First-principles data

Si0.5Ge0.5(100)-(2×1) slab with every dimer atom bonded to a single F, etch step (*Ge)SiF3 + H(g) → *Ge• + SiHF3(g) (H• breaking the last Si-Ge back bond, from the Si side; once the site has reacted with 2 F2), one Si at the site coordinated before the step to F at 1.56, 1.59 and 1.59 Å and Ge at 2.36 Å, 1.22 nm² simulation cell | r2SCAN+rVV10 (remark: one random arrangement of the alloy) | zero-point vibrational energy correction to the adsorption energy before reaction: 0.03 eV | reaction ZPE change, ΔZPE_rxn (separated products minus separated reactants): 0.20 eV
(10-14) NiCl2 surface, ligand transfer Cl* + Zn(C2H5)2 → C2H5* + ZnCl(C2H5), which hands C2H5 to a top Ni atom (originally bonded to 5 Cl), 1.44 nm² supercell | r2SCAN+rVV10 | zero-point vibrational energy correction to the adsorption energy before reaction: 0 eV
ZrO2(-111) (monoclinic, fluorinated surface, 18.0 F/nm²), ligand transfer F* + HCl → Cl* + HF, which hands Cl to a top Zr atom (originally bonded to 5 F and 3 O), 1.33 nm² supercell | r2SCAN+rVV10 (remark: the starting site has a lower form; the surface is metastable, as it has a lower form) | zero-point vibrational energy correction to the adsorption energy before reaction: 0.06 eV
H-capped In0.5Ga0.5P(001)-2×2, reaction H(g) + H* → H2(g) (abstraction by a radical) at a surface P atom, 1 H/dimer, cell area 1.28 nm² | r2SCAN+rVV10 (remark: an electron probably moves on adsorption; one random arrangement of the alloy; the surface has already gained unpaired spins) | ΔE_ZPE of adsorption, prior to reaction: 0.14 eV
(100) facet of δ-ZnCl2, ligand transfer Cl* + H(Me2amd) → Me2amd* + HCl (Me2amd = N,N'-dimethylacetamidinate), which hands Me2amd to a top Zn atom (originally bonded to 4 Cl), 1.82 nm² supercell | r2SCAN+rVV10 | zero-point vibrational energy correction to the adsorption energy before reaction: 0.05 eV
clean bixbyite In2O3(111), ligand transfer O* + COF2 → O-COF* + F*, which hands F to a top In atom (originally bonded to 5 O), 1.78 nm² supercell | r2SCAN+rVV10 | zero-point vibrational energy correction to the adsorption energy before reaction: 0.05 eV | ΔZPE of reaction (separated reactants → product): 0.05 eV
low-cristobalite SiO2(101) with 4.9 F per nm², etch step (*O)2SiF2 + F(g) → (*O)SiF3 + *O• (F• breaking the Si-O back bond, from the Si side; once the site has reacted with 1 HF), 1.63 nm² supercell | r2SCAN+rVV10 | zero-point vibrational energy correction to the adsorption energy before reaction: 0.01 eV | ΔZPE of reaction (separated reactants → product): 0.03 eV
otherwise H-terminated Si(001)-(2×1) with nonrebonded SB steps, reaction Si2H6(g) → Si2H5* + H* (dissociative adsorption) at two neighbouring atoms of a step's edge (bare Si and bare Si), 4.73 nm² supercell | r2SCAN+rVV10 | ΔE_ZPE of adsorption, prior to reaction: 0.03 eV | ΔZPE of reaction (separated reactants → product): 0.06 eV
H-terminated Si(001)-(2×1) apart from the reaction site, with one subsurface P atom directly below the reaction site, reaction Si2H6(g) → SiH3* + SiH3* (dissociative adsorption) at the two atoms of one dimer (bare Si and bare Si), 2.36 nm² supercell | r2SCAN+rVV10 | ΔE_ZPE of adsorption, prior to reaction: 0.03 eV | ΔZPE of reaction (separated reactants → product): 0.05 eV
(010)-oriented β-Ga2O3 with a hydroxylated surface, 5.8 terminal and 5.8 bridge-bonded OH per nm², reaction O-H* + SnCl4 → O-SnCl3* + HCl (first ligand exchange), 1.37 nm² supercell | r2SCAN+rVV10 | ΔE_ZPE of adsorption, prior to reaction: 0.04 eV | difference in zero-point energy between the separated products and the separated reactants (products minus reactants): -0.11 eV
β-Si3N4(0001) surface with 6.0 NH2/nm² and 6.0 NH/nm², reaction N-Zr(NMe2)3* + NH3 → N-Zr(NH2)(NMe2)2* + HNMe2 (co-reactant's ligand exchange; following N-H* + Zr(NMe2)4 → N-Zr(NMe2)3* + HNMe2; the grafted Zr is bonded to one NH and one NH2 of the surface), 1.50 nm² supercell | r2SCAN+rVV10 | ΔE_ZPE of adsorption, prior to reaction: 0.10 eV | difference in zero-point energy between the separated products and the separated reactants (products minus reactants): 0.08 eV
TiN(111), with a full layer of NH in the places of the next N, reaction N-H* + Hf(NMe2)4 → N-Hf(NMe2)3* + HNMe2 (first ligand exchange), 0.93 nm² cell | r2SCAN+rVV10 | ΔE_ZPE of adsorption, prior to reaction: 0.00 eV | difference in zero-point energy between the separated products and the separated reactants (products minus reactants): 0.06 eV
AlN(10-10) terminated by Al–NH2 and N–H groups (one per surface Al and N, respectively), reaction N-AlMe2* + N → N-AlMe(CH2)* + NH (hydrogen abstraction by a radical; following N-H* + AlMe3 → N-AlMe2* + CH4; the grafted Al is bonded to one N and one NH2 of the surface), cell area 0.93 nm² | r2SCAN+rVV10 (remark: no other adsorption site was searched) | ΔE_ZPE for reactant adsorption before reaction: 0.01 eV
H-terminated Si(001)-(2×1) apart from the reaction site, with one subsurface Ga atom directly below the reaction site, reaction B2H6(g) → BH3* + BH3(g) (dissociative adsorption) at the two atoms of one dimer (bare Si and bare Si), 2.36 nm² supercell | r2SCAN+rVV10 | ΔE_ZPE of adsorption, prior to reaction: 0.02 eV | difference in zero-point energy between the separated products and the separated reactants (products minus reactants): -0.25 eV
GaP(110) (clean surface), reaction Ga(CH3)3(g) → Ga(CH3)2* + CH3* (dissociative adsorption; Ga(CH3)2 goes to the P atom and CH3 to the Ga atom) at two bonded surface atoms (bare Ga and bare P), cell area 1.25 nm² | r2SCAN+rVV10 | ΔE_ZPE for reactant adsorption before reaction: 0.04 eV | zero-point correction to the reaction energy (from the separated reactants to the product): 0.05 eV
clean Mo(110), etch step HCl(g) → Cl (on 3 Mo) + H (on 3 Mo) (HCl breaking its H-Cl bond), 1.12 nm² supercell | r2SCAN+rVV10 | zero-point vibrational energy correction to the adsorption energy before reaction: 0.03 eV | ΔZPE of reaction (separated reactants → product): 0.02 eV
bare amorphous Al2O3, ligand transfer O* + Hhfac → O-H* + hfac*, which hands hfac to a top Al atom (originally bonded to 3 O), 1.11 nm² cell | r2SCAN+rVV10 (remark: one patch of a glass that a learned potential made) | zero-point vibrational energy correction to the adsorption energy before reaction: 0.04 eV | ΔZPE of reaction (separated reactants → product): 0.05 eV
a-InGaZnO4 (6.9 OH/nm²), reaction O-H* + AlMe2(OiPr) → O-AlMe(OiPr)* + CH4 (first ligand exchange), cell area 1.16 nm² | r2SCAN+rVV10 (remark: includes a rearrangement of the surface; one patch of a glass that a learned potential made) | ΔE_ZPE for reactant adsorption before reaction: 0.04 eV
clean Nb(110), etch step CH3Cl(g) → CH3 (on 3 Nb) + Cl (on 3 Nb) (CH3Cl breaking its C-Cl bond), 1.23 nm² supercell | r2SCAN+rVV10 | zero-point vibrational energy correction to the adsorption energy before reaction: 0.01 eV | ΔZPE of reaction (separated reactants → product): -0.08 eV
InN(0001) with adsorbed H, reaction SiH4(g) + H* → SiH3* + H2(g) (exchange with a surface group; the molecule's Si atom gives one of its own H atoms to the leaving group, and takes the surface's) at a surface In atom, 0.75 ML H coverage, 1.30 nm² surface cell | r2SCAN+rVV10 | ΔE_ZPE of adsorption, prior to reaction: 0.02 eV | difference in zero-point energy between the separated products and the separated reactants (products minus reactants): -0.07 eV
fluorine-passivated wurtzite ZnO(10-10) with 11.9 fluorine atoms per nm², ligand transfer F* + Zn(C2H5)2 → C2H5* + ZnF(C2H5), which hands C2H5 to a top Zn atom (originally bonded to 4 F and 1 O), 1.34 nm² supercell | r2SCAN+rVV10 (remark: its electronic state is in doubt; the surface is metastable, as it has a lower form) | zero-point vibrational energy correction to the adsorption energy before reaction: -0.01 eV
6-fold site of α-AlF3(01-12), ligand transfer F* + SiCl4 → Cl* + SiFCl3, which hands Cl to a top Al atom (originally bonded to 6 F; already with 2 Cl in place of as many F), 1.92 nm² supercell | r2SCAN+rVV10 | zero-point vibrational energy correction to the adsorption energy before reaction: 0 eV
clean Ru(0001), etch step CCl4(g) → CCl3 (on 2 Ru) + Cl (on 3 Ru), where the CCl3 is held only through its Cl, with no bond from its C to the surface (CCl4 breaking its C-Cl bond), 1.01 nm² supercell | r2SCAN+rVV10 | zero-point vibrational energy correction to the adsorption energy before reaction: -0.03 eV
bare (111) facet of Cu2O, ligand transfer O* + SOCl2 → O-SOCl* + Cl*, which hands Cl to a top Cu atom (originally bonded to 1 O), 1.24 nm² supercell | r2SCAN+rVV10 | zero-point vibrational energy correction to the adsorption energy before reaction: 0.02 eV | ΔZPE of reaction (separated reactants → product): 0.02 eV